[DFT-HSE06] Al1 O5 Ti2 in Cmcm (remark: doubtful: it includes the strain energy of another functional's geometry): formation enthalpy = -3.1 eV atom⁻¹